Calculated properties

crystal	space group	case	theory	result	measured
lanthanum hexaboride (LaB6)	Pm-3m, cubic	-	MACE-MPA-0 (machine-learned potential)	vL (polycrystal) 8.569 km/s; vt (polycrystal) 4.738 km/s; θD^el 719.9 K	Debye temperature 396 K
In6PNAs4	Pmm2	+1.2% biaxial strain in the (001) plane	PET-OMat-S (machine-learned potential)	cell volume per atom 26.7 Å³/atom	-
BaCaZr2O6	Amm2, orthorhombic	same cell size and shape as BaSrZr2O6	PBE0@PBE	theoretical smallest direct gap 6.335 eV	-
Rb2PtC2	P-3m1, trigonal	-	DFT (PBE)	Hill-averaged shear modulus GH 16.63 GPa; VRH Young's modulus 43.26 GPa; elastic constant C11 35.25 GPa; elastic constant C12 16.31 GPa; elastic constant C13 7.25 GPa	-